| compound | symmetry | case | theory | remark | IP [eV] | lab value |
|---|---|---|---|---|---|---|
| LiSeAsS | Cm, No. 8 | (010) surface, d_slab = 13.2 Å | HSE | - | 5.48 | - |
| MgHgZnTe₃ | Cm, No. 8 | (010) surface, d_slab = 8.9 Å | HSEsol | - | 5.86 | - |
| PtTe | - | thin (101)-oriented layer, thickness t ≈ 14 Å | r²SCAN | - | 4.91 | - |
| HgZn₄S₄Se | Imm2, No. 44 | (100) surface, d_slab = 5.8 Å | HSE | - | 6.24 | - |
| In₄S₂Se₃Te | - | neutral Se vacancy (V_{Se}) (site 2 of 3) in a sheet, calculated in a cell of 20 atoms | HISS+SOC | doubtful | 6.67 | - |
| InAl2P2As | I-4m2 | (100) surface, 8.0 Å film | r²SCAN | - | 5.63 | - |
| Ca₂SF₂ | - | thin (112̄0)-oriented layer, around 10 Å in thickness, indices relative to the ordered structure's axes | GGA-PBEsol | - | 4.63 | - |
| CsSnS3 | - | (110) film, about 7 Å thick, with O for the outermost S | HSE | - | 5.38 | - |
| In₃Al₂PSb₄ | Cm, No. 8 | (010) surface, d_slab = 4.4 Å | GGA-PBEsol | - | 5.04 | - |
| SiSTe | P2₁/c, No. 14 | free-standing 2D crystal, number of layers: 1 | r2SCAN+rVV10 | - | 5.93 | - |
| Bi₄S₃Se₃ | Pmc2₁, No. 26 | (010) surface, d_slab = 11.5 Å | BEEF-vdW | - | 5.77 | - |
| SrLa₂S₂F₄ | I4/mmm, No. 139 | (100) surface, d_slab = 4.0 Å | MS0 | - | 5.78 | - |
| CdI2 | R-3m | sheet, 3 layers | LDA | - | 6.34 | - |
| Mg₂SSe | Pmmn, No. 59 | (010) surface, d_slab = 21.3 Å | optB86b-vdW | - | 5.11 | - |
| LiBaP | P6̄m2, No. 187 | (112̄0) surface, d_slab = 17.5 Å | WC | - | 2.19 | - |
| Al2Ge2O7 | P21/c | (010) surface, 9.6 Å film | GGA-PBEsol | - | 7.76 | - |
| ZnO (zinc(II) oxide) | Pnma, No. 62 | (100) surface, d_slab = 19.8 Å | r²SCAN | - | 6.04 | ZnO (P63mc): ionisation energy 7.82 eV (photothreshold) |
| LiMgN | F-43m | (110) surface, 3.5 Å film | r2SCAN+rVV10 | - | 3.47 | - |
| AlN (aluminum nitride) | P4₂/mnm, No. 136 | (110) surface, d_slab = 13.1 Å | HLE17 | - | 6.84 | AlN (P63mc): ionisation energy 9.5 eV (air-exposed epitaxial film, unchanged after sputter and anneal, synchrotron ARUPS) |
| CdO (cadmium(II) oxide) | P6₃/mmc, No. 194 | (101̄1) surface, d_slab = 8.2 Å | GGA-PBEsol | - | 5.98 | - |
| MgZrN₂ | - | thin (001)-oriented layer, film thickness ca. 11 Å, Miller–Bravais indices {11-20} in the hexagonal parent, Cd substitution at the outermost Mg positions | SCAN+rVV10 | - | 4.08 | - |
| Cd2ZnSe3 | Imm2 | (010) surface, 6.3 Å film | r2SCAN+D3(BJ)-ATM | - | 5.65 | - |
| Hf3S3Se2Te | R3 | sheet, 2 layers | LDA | doubtful | 5.64 | - |
| LaYO₃ (lanthanum yttrium oxide) | P6/mmm, No. 191 | (101̄1) surface, d_slab = 8.1 Å | HSE | - | 4.81 | - |
| PbCN₂ (lead cyanamide) | Pnma, No. 62 | free-standing 2D crystal, 2 monolayers | r2SCAN+rVV10 | - | 4.68 | - |
| BeGeN₂ | - | thin (110)-oriented layer, film thickness ~7 Å, plane indexed on the ordered lattice, Ca replacing the outermost Be atoms | mTASK | - | 2.16 | - |
| MgCdHgS₃ | - | thin (010)-oriented layer, approximately 8 Å in thickness, {100}-oriented in the parent tetragonal frame, selenium in place of the outermost sulfur | HSE | - | 6.08 | - |
| In3Al2Sb5 | R3m | (11-20) surface, 6.8 Å film | WC | - | 4.68 | - |
| SrInAlTe₄ | P4/nbm, No. 125 | (100) surface, d_slab = 8.2 Å | HSE12 | - | 6.28 | - |
| K₂MgH₄ | I4/mmm, No. 139 | (001) surface, d_slab = 13.4 Å | r2SCAN+rVV10 | - | 3.83 | - |
| Sr2Bi2O2Se3 | C2/m | (010) surface, 8.1 Å film | r²SCAN | - | 4.61 | - |
| SrO₂ (strontium peroxide) | Cmcm, No. 63 | (100) surface, d_slab = 7.7 Å | GGA-PBEsol | - | 4.09 | - |